pre-reactive complex for gas-phase ligand exchange between NbHCl4 and BH3 to form NbH2Cl3 and BH2Cl, spin-zero state by r2SCAN-D4//ωB97X-D3(BJ) (remark: not checked against measurements) → enthalpy at 298 K relative to the separated reactants -133.9 kJ/mol
H-capped Si(111) with H bonded 1:1 to the top-layer Si atoms, surface Si atom (bonded to 3 Si, and to Br of the adsorbate; 0.1 Å below the adsorbate-free surface's top heavy atom) beside reacted Br2 (split into 2 × Br (on Si)), adsorption density 0.87 nm⁻² by HSE06 ΔSCF on r2SCAN+rVV10 geometries (remark: its lab check passed, but had no case like this; other products may be lower) → core-level Si 2p3/2 binding energy (from the vacuum level of the adsorbate-free surface, calibrated to one measured line) 104.80 eV, core-level Si 2p3/2 binding-energy shift (relative to the substrate's own line) 0.74 eV
Li-Sc co-doped h-BN-like ZnO (4.17% Li, 4.17% Sc of cation sites), constrained to be planar, no applied stress, one SQS realization with cell contents Zn44Li2Sc2O48 by r2SCAN+rVV10 → mean Bader charge of Zn 1.31 e, mean Bader charge of Li 0.90 e, mean Bader charge of Sc 2.04 e, mean Bader charge of O -1.32 e
aqueous conversion of [Mn(C2H3O2)(OH)(H2O)4] (distorted octahedral, sextet, ligand bound by 1 carboxyl O) to [Mn(C2H3O2)(OH)(H2O)3] (trigonal bipyramidal, sextet, ligand bound by 1 carboxyl O), balanced by liquid water; ligand, in any protonation state: acetate by LC-ωPBE-D3(BJ)/SMD//B3LYP-D4 with no outer waters (remark: not checked against measurements) → standard Gibbs energy change at 25 °C -15.5 kJ/mol
hydroxylated hexagonal La2O3(0001), with 10.0 OH per nm², O atom (in C6H17N2OZr; bonded to H and Zr, and to La of the surface; accepting an H bond from O) of the adsorbed product of the step O-Zr(NEtMe)3* + H2O → O-Zr(NEtMe)2(OH)* + HNEtMe (earlier: Zr(NEtMe)4 binds at O-H and loses NEtMe as HNEtMe), coverage 0.83 per nm² by r2SCAN ΔSCF on r2SCAN+rVV10 geometries (remark: its lab check passed, but had no case like this; one of several forms of this termination; the surface is metastable, as it has a lower form; the substrate's O line converged slowly; the product may have lower forms) → initial-state part of the O 1s shift (relative to the substrate's own line) 1.57 eV
amorphous In-Ga-Zn oxide (In:Ga:Zn = 3:2:1), O atom (bonded to 2 In and 1 Ga; to 2 In and 2 Ga without the defect; 3.78 Å from the defect) at an O vacancy holding one H (charge -1; as H on metal; the missing O was bonded to 1 In, 2 Ga and 1 Zn; nearest metals Ga at 1.8 Å, Ga at 2.2 Å, In at 2.5 Å, Ga at 3.0 Å and Zn at 3.2 Å) by HSE06 on r2SCAN geometries (remark: such values missed their lab check; a learned potential made the glass; it may ionize in a larger cell; metals trap two of the electrons, and in HSE06 such forms are almost never as stable as charge +1; includes a lasting rearrangement of the glass) → quadrupole coupling C_Q of ¹⁷O 4.97 MHz
bare monoclinic ZrO2(001), ordered monolayer of the amine C10H6F17N (R-NH2 → RNH2*, R = 1H,1H,2H,2H-perfluorodecyl), 2.48 molecules per nm², 2 per cell by BEEF-vdW on rev-vdW-DF2 geometries (remark: this kind of calculation missed its lab check; such changes were mostly too negative; the surface may rebuild to a lower form; includes a rearrangement of the surface) → change in work function on coating (the step in the vacuum level, with no band bending) -0.77 eV
antipolar orthorhombic ZrO2 (Pbca) with 3.12% of the cations replaced by La and 1.56% of the anions by H, no applied stress, one SQS realization with cell contents Zr31LaO63H by HSE06 on r2SCAN+rVV10 geometries (remark: not checked against measurements) → highest filled level relative to the polar Pca21 phase's (aligned at the anions) -0.07 eV, lowest empty level relative to the polar Pca21 phase's (aligned at the anions) -0.16 eV
splitting of the silicon–hydrogen bond of Si(SiH3)3–H (a cluster mimicking silicon) by HF dissolved in water, 6 extra explicit H2O, [etchant] = 1 M, associative pathway by r2SCAN-D4/SMD//B3LYP-D4 (remark: this method missed its lab check) → Gibbs energy barrier at 25 °C (largest rise from the reactants or any minimum reached first) 83.7 kJ/mol, log10 of the Eyring rate per bond in s⁻¹ (25 °C, 1 mol/L of etchant) -1.9
amorphous GeSe, reaction Ge-Ge + H2O → Ge-OH + H-Ge of one molecule with one Ge-Ge bond, at one 2.56 Å bond picked as typical, with the attacked Ge bonded to 1 Se and 2 Ge, and the leaving Ge to 1 Se and 3 Ge at angles of 98°, 128° and 132° to the bond by rev-vdW-DF2 on r2SCAN+rVV10 geometries (remark: barely checked against measurements; a learned potential made the glass; probably about 0.2 eV too low, to judge by coupled cluster on molecules; the attacked bond doesn't fully break; includes a lasting rearrangement of the glass) → transition-state energy (relative to the free gas and the empty glass) 1.63 eV
tetragonal rutile SnO2, (Al_Sn–F_O) defect complex, charge +1, spin 1/2, about Cs symmetry, nucleus: Sn with 6 O at 2.03 to 2.24 Å, 2.24 Å from the atom with the most spin by DD-PBE0 on HSE06 geometries → net spin on the atom (in its Voronoi cell) -0.006 electrons
bare 4H-polytype SiC(11-20), O atom (bonded to H and C, and to Si of the surface) of intact adsorbed EtOH, adsorption density 0.93 nm⁻² by PBEsol ΔSCF on r2SCAN+rVV10 geometries (remark: not checked against measurements; at best metastable, as a reacted form is lower) → core-level O 1s binding-energy shift (relative to O bonded to H and C in gaseous EtOH) 0.31 eV
interstitial Cl in amorphous Ga2O3, at a site where it rests at charge -1 as a chloride ion, with Cl bonded to Ga at 2.37 Å, Ga at 2.46 Å, Fermi level at the conduction band minimum, against ½Cl2 by r2SCAN (remark: a learned potential made the glass; not checked against measurements; one site in one model; includes a lasting rearrangement of the glass) → formation energy (charge -1) -1.39 eV
ZrO2 (polar orthorhombic, No. 29) doped with Al and W on 6.25% and 3.12% of the cation sites respectively, 0 GPa, one Zr29Al2WO64 quasirandom supercell, spatially uniform +P to −P switching, cross-plane oxygen motion through Pbcm by HSE06 on r2SCAN+rVV10 geometries → calculated band gap (at the transition state) 4.0 eV
NH2/NH-terminated β-Si3N4(0001) (6.0 NH2 nm⁻², 6.0 NH nm⁻²), band of the Si-N stretch of NH2 bonded to Hf and Si (3 modes per cell) at the reacting site after the step N-H* + HfI4 → N-HfI3* + HI, slab model with a cell area of 1.5 nm² by r2SCAN+rVV10 (remark: not checked against measurements; the product may have lower forms) → infrared intensity (per cell, field normal to the surface) 140 km/mol
isolated slab with 6 metal-atom layers built from bulk P21/c ZrO2 in the (001) orientation, 2×1, no adsorbates, 1 Ba_Zr + 1 V_O / 54 Å², dopants in the outermost cation layer by r2SCAN+rVV10 (remark: not checked against measurements; the k-mesh can miss a band edge) → ionisation energy (face near the dopants) 5.74 eV, ionisation energy (far face) 7.98 eV, electron affinity (face near the dopants) 1.98 eV, electron affinity (far face) 4.21 eV, calculated band gap (counting any surface states) 3.8 eV
bare (0001)-oriented ruthenium surface, N atom (bonded to 2 C and Zr) of intact adsorbed ZrCp(NMe2)3, adsorption density 0.99 nm⁻² by r2SCAN ΔSCF on r2SCAN+rVV10 geometries (remark: not checked against measurements; partly dissociated, with a bond stretched by over 18%; the hole is probably overscreened in this small cell; a charge-transfer final state, so the main line may lie higher) → core-level N 1s binding-energy shift (relative to N bonded to 2 C and Zr in gaseous ZrCp(NMe2)3, a mean over 3 such atoms, after adding the adsorbate-free surface's work function) 0.28 eV, final-state (screening) part of the N 1s shift (relative to N bonded to 2 C and Zr in gaseous ZrCp(NMe2)3, a mean over 3 such atoms, after adding the adsorbate-free surface's work function) -1.57 eV
low-k OSG Si-O scission by HF with HCl (aqueous, cluster model Si(OSiH3)(CH3)2-OSiH3), associative reaction path, 1 M etchant as a preformed complex, 3 added explicit waters by ωB97M-V/C-PCM//B3LYP-D4 (remark: this method missed its lab check; in ωB97M-V/SMD it lies below a neighboring minimum, so is no barrier from that side) → Gibbs energy of the second transition state relative to the separated reactants (Si-O breaks, 25 °C) 66.8 kJ/mol
IrAl (Pm-3m), Bi on Al's site by RPBE on r2SCAN geometries (remark: not checked against measurements) → solution energy (against bulk Bi and bulk Al) 6.21 eV
Hf0.5Zr0.5O2 (polar orthorhombic, No. 29) doped with Al and P on 3.12% and 3.12% of the cation sites respectively, stress-free cell, one SQS of composition Hf15Zr15AlPO64, uniform +P to -P reversal, polar ↔ spacer layers by r2SCAN+rVV10 (remark: this method missed its lab check; another path to the same state is lower; real films switch at far lower fields) → intrinsic coercive field from the path's steepest slope (forward) 13.9 MV/cm, intrinsic coercive field from the path's steepest slope (backward) 31.1 MV/cm
hydroxylated m-HfO2(001) with 7.6 bridging OH/nm², those unreacted O-H bonds that were held in place (1 per cell) around the step O-H* + HfCl4 → O-HfCl3* + HCl, slab model with a cell area of 1.1 nm² by finite-field PBEsol (remark: not checked against measurements; the product may have lower forms; each bond is taken as a local mode) → summed infrared intensity of their stretches (after the step, field normal to the surface) 1 km/mol
dissociation of SiHCl3* into SiHCl2* and Cl* on the Si-terminated Mo3Si(110) surface precovered with 8.9 Si atoms/nm², periodic surface cell of 1.35 square nanometres by harmonic transition-state theory on RPBE//rev-vdW-DF2 → log10 of the backward rate constant in s⁻¹ (300 °C, per site at unit coverages) -2.5, log10 of the reaction probability per collision from the gas (300 °C) -14.0
Te-site-doped 2H-MoTe2 (P63/mmc) with an atomic ratio Sb/(Te + Sb) of 1% (2.6×10²⁰ cm⁻³), neutral dopants periodically arranged in the layered bulk, cell fixed to the undoped r2SCAN+rVV10 one, spin-orbit interaction omitted by TASK on r2SCAN+rVV10 geometries (remark: the same calculation in HSE06 missed its lab check; the sampled k-points may miss some valleys) → rise of the absorption edge 0.007 eV
GaN, (Sc_Ga–N_i) defect complex, charge 0, spin 1/2, about C1 symmetry, nucleus: N with 1 N at 1.34 Å, 1 Ga at 1.84 Å and 1 Sc at 2.01 Å, part of the defect and with the most spin by DD-PBE0 on HSE06 geometries → isotropic ¹⁴N hyperfine coupling a 21.4 MHz, axial ¹⁴N hyperfine coupling b (A∥ = a + 2b) 30.7 MHz, quadrupole coupling eQVzz/h of ¹⁴N -4.10 MHz, net spin on the atom (in its Voronoi cell) 0.594 electrons
amorphous ternary oxide containing indium and gallium in a mole ratio of 1 to 2, O atom (bonded to 2 In and 2 Ga; 2.71 Å from the defect) at interstitial H (charge +1; as a hydroxyl; nearest metals Ga at 2.4 Å, Ga at 2.4 Å, Ga at 3.0 Å, Ga at 3.1 Å and In at 3.4 Å) by r2SCAN (remark: such values missed their lab check; a learned potential made the glass) → quadrupole coupling C_Q of ¹⁷O -2.02 MHz, field-gradient asymmetry η 0.45
HfZrO4 (Pc), F on O's site next to Y on Hf's site, polar orthorhombic phase, Hf and Zr in alternate (001) planes, charge +1, spin 1/2, on the O site with 2 Hf and 1 Zr at a mean 2.11 Å, about C1 symmetry, nucleus: F with 1 Y at 2.20 Å, 1 Zr at 2.21 Å, 1 Hf at 2.23 Å and 1 O at 2.41 Å, part of the defect, 3.17 Å from the atom with the most spin by HSE06 (remark: a lower, rearranged state exists) → net spin on the atom (in its Voronoi cell) -0.001 electrons
O vacancy with 2 added F atoms near the monoclinic HfO2(001)/amorphous SiO2 interface, 5.9 Å inside the m-HfO2 layer, measured from interface 1 by TASK (remark: one site in one model; involves a charge at which the stack's own anions bond to each other; its depth differs with its charge; the same calculation in HSE06 missed its lab check) → transition level above valence band of monoclinic HfO2 (+2/+1) 0.46 eV
orthorhombic TiSi2 (Cmcm, No. 63), vacancy-mediated In diffusion, on the Si site, paired with a V_Si, axes a < c < b, rich limits from the pure elements or spontaneous vacancy formation, competing phases ignored by r2SCAN (remark: this method missed its lab check; diffusion in real samples may be far faster) → activation energy of diffusion with equilibrium vacancies (Ti-rich) 0.72 eV, activation energy of diffusion with equilibrium vacancies (Si-rich) 1.43 eV
triclinic Ge4SeS3 (P-1, No. 2), Nb_Ge, ordered-alloy cell, site 2i, S coordination number 3, mean interatomic distance to these S atoms 2.44 Å by HSE06 (remark: less sure for a partly filled d or f shell) → transition level above valence band (+1/0) 0.49 eV, transition level below conduction band (+1/0) 1.15 eV, transition level above valence band (0/-1) 1.34 eV, transition level below conduction band (0/-1) 0.30 eV
O interstitial near the amorphous HfO2/amorphous Al2O3 interface, depth of 0.9 Å in amorphous Al2O3 from interface 2, 2 O neighbor(s) in charge state +2, 2 Al and 2 Hf neighbor(s) in charge state -2 by HSE06 (remark: one site in one model; the defect moves or rebonds away from this site; this method missed its lab check) → isotropic O-17 hyperfine coupling of the atom with the most spin (charge state -1) -74.9 MHz
hexagonal TaSi2 (P6_222, No. 180), Bi_Si by r2SCAN → Bader charge of Bi -0.32 e, magnetic moment of Bi 0 μB, relaxation volume 13.2 Å³, shortest Bi-Ta distance 2.71 Å, shortest Bi-Si distance 2.73 Å
cubic Co (Fm-3m, No. 225), C_i-N_i defect pair, separated by 3.70 Å, 1 host atom adjacent to both, 6 Co around C, 6 Co around N, 108-site supercell by r2SCAN (remark: not checked against measurements; r2SCAN overstates cobalt's moment) → binding energy (positive if they attract) 0.205 eV